monoclinic MoTa$_5$C$_6$ (C2/m, no. 12), at 5 GPa by DFT-LDA -> electronic DOS in a window of about ±0.4 eV centered on the Fermi energy 0.333 states/eV per atom
hexagonal ScB$_2$N$_3$ (P6$_3$/mmc, no. 194), on the lattice of AlB2N3 by rev-vdW-DF2 -> electronic DOS in a window of about ±0.4 eV centered on the Fermi energy 0.224 states/eV per atom
FeCr2O4 (Fd-3m), +2% biaxial strain in the (001) plane, other dimensions held by r2SCAN+rVV10 (remark: doubtful) -> electronic DOS in a window of about ±0.4 eV centered on the Fermi energy 0.388 states/eV per atom, spin polarization near the Fermi level 99.53 %
hexagonal VTaN$_2$ (P-6, no. 174) by PBE+rVV10L (remark: doubtful) -> electronic DOS in a window of about ±0.4 eV centered on the Fermi energy 0.256 states/eV per atom
orthorhombic Ti$_3$WO$_8$ (C222, no. 21), -3% biaxial strain in the (010) plane by PW91 (remark: doubtful: the average over energy may be far from the value at the Fermi level itself, and can even change the other way) -> electronic DOS in a window of about ±0.4 eV centered on the Fermi energy 0.487 states/eV per atom, spin polarization near the Fermi level 53.55 %
hexagonal Co$_2$FeCrP$_2$ (P-62m, no. 189) by DFT (PBEsol) -> electronic DOS in a window of about ±0.4 eV centered on the Fermi energy 0.879 states/eV per atom, spin polarization near the Fermi level -16.32 %, largest local magnetic moment (spin contribution) 1.862 μ_B
C14 Fe$_2$Ta by r2SCAN meta-GGA -> electronic DOS in a window of about ±0.4 eV centered on the Fermi energy 0.902 states/eV per atom, spin polarization near the Fermi level 18.30 %, largest local magnetic moment (spin contribution) 2.384 μ_B
HfTi2Mo3N6 (P3m1), +1.6% biaxial strain in the (0001) plane by DFT (PBE) -> electronic DOS in a window of about ±0.4 eV centered on the Fermi energy 0.427 states/eV per atom
HfZr2NbO8 (C222) by DFT (PBE) (remark: doubtful) -> electronic DOS in a window of about ±0.4 eV centered on the Fermi energy 0.329 states/eV per atom
WReO6 (P4/mmm), started as P4/mmm by DFT (PBEsol) -> electronic DOS in a window of about ±0.4 eV centered on the Fermi energy 0.166 states/eV per atom
Al3B3N5Sb (P3m1) by DFT-LDA -> electronic DOS in a window of about ±0.4 eV centered on the Fermi energy 0.124 states/eV per atom
hexagonal Sn$_2$CdAu (P-6m2, no. 187), P-6m2 order with 25% unlike pairs by r2SCAN+D3(BJ) -> electronic DOS in a window of about ±0.4 eV centered on the Fermi energy 0.410 states/eV per atom
trigonal TiHfN$_2$ (P3m1, no. 156) by DFT (PBEsol) -> electronic DOS in a window of about ±0.4 eV centered on the Fermi energy 0.347 states/eV per atom
hexagonal ScB$_5$N$_6$ (P-6m2, no. 187), on the lattice of AlB5N6 by DFT-LDA -> electronic DOS in a window of about ±0.4 eV centered on the Fermi energy 0.084 states/eV per atom
orthorhombic WGe$_2$SiO$_8$ (Immm, no. 71), +2.4% biaxial strain in the (001) plane by DFT-LDA -> electronic DOS in a window of about ±0.4 eV centered on the Fermi energy 0.233 states/eV per atom, elastic strain energy 18.60 meV atom⁻¹, direction-averaged in-plane stress σ$_{ip}$ (positive for tension) 12.25 GPa
orthorhombic NbTiHf$_2$N$_4$ (Pmn2$_1$, no. 31) by rSCAN -> electronic DOS in a window of about ±0.4 eV centered on the Fermi energy 0.342 states/eV per atom
AgCu5Sn2 (Pm), +2% biaxial strain in the (100) plane by DFT (PBEsol) -> electronic DOS in a window of about ±0.4 eV centered on the Fermi energy 0.262 states/eV per atom, elastic strain energy 4.790 meV atom⁻¹, direction-averaged in-plane stress σ$_{ip}$ (positive for tension) 2.827 GPa
monoclinic Mo$_2$SiGe$_3$ (Pm, no. 6) by DFT (PBEsol) -> electronic DOS in a window of about ±0.4 eV centered on the Fermi energy 0.135 states/eV per atom
orthorhombic PdCo$_5$ (Amm2, no. 38) by DFT (PBEsol) -> electronic DOS in a window of about ±0.4 eV centered on the Fermi energy 0.947 states/eV per atom, spin polarization near the Fermi level -61.31 %, largest local magnetic moment (spin contribution) 1.729 μ_B
monoclinic FeTiTe$_4$ (P2/m, no. 10), -2% biaxial strain in the (100) plane by rVV10 -> electronic DOS in a window of about ±0.4 eV centered on the Fermi energy 0.760 states/eV per atom, largest local magnetic moment (spin contribution) 1.530 μ_B, elastic strain energy 4.906 meV atom⁻¹, direction-averaged in-plane stress σ$_{ip}$ (positive for tension) -1.360 GPa
orthorhombic NiCo$_5$Fe$_6$ (Pmmm, no. 47), +1.6% uniaxial strain along [010], other dimensions held by DFT (PBE) -> electronic DOS in a window of about ±0.4 eV centered on the Fermi energy 0.838 states/eV per atom, spin polarization near the Fermi level -62.49 %, largest local magnetic moment (spin contribution) 2.827 μ_B, elastic strain energy 2.323 meV atom⁻¹, uniaxial stress (+ tensile, − compressive) 3.793 GPa
hexagonal MoWNb$_2$S$_8$ (P-6m2, no. 187), +1% uniaxial strain along [11-20] by GFN1-xTB (tight binding) (remark: doubtful: it relaxed to a cell whose proportions differ from the given one's by over 8%) -> electronic DOS in a window of about ±0.4 eV centered on the Fermi energy 0.485 states/eV per atom, elastic strain energy 0.726 meV atom⁻¹, uniaxial stress (+ tensile, − compressive) 1.242 GPa
trigonal Ti$_3$O (P312, no. 149), -2% biaxial strain in the (0001) plane by DFT (PBEsol) -> electronic DOS in a window of about ±0.4 eV centered on the Fermi energy 0.614 states/eV per atom, elastic strain energy 11.62 meV atom⁻¹, direction-averaged in-plane stress σ$_{ip}$ (positive for tension) -7.252 GPa
WMo2VS8 (Imm2), -3.6% biaxial strain in the (010) plane by rev-vdW-DF2 -> electronic DOS in a window of about ±0.4 eV centered on the Fermi energy 0.294 states/eV per atom, elastic strain energy 41.45 meV atom⁻¹, direction-averaged in-plane stress σ$_{ip}$ (positive for tension) -11.03 GPa